Computed values

| compound | symmetry | system | functional | result |
|---|---|---|---|---|
| half-Heusler titanium cobalt antimonide | - | +2.4% biaxial strain in the (001) plane | PBEsol | volume 17.0 Å³/atom |
| cubic cesium auride | Pm-3m, no. 221 | -2.4% uniaxial strain along [001] | HSE06@PBE | theoretical minimum vertical band gap 1.485 eV |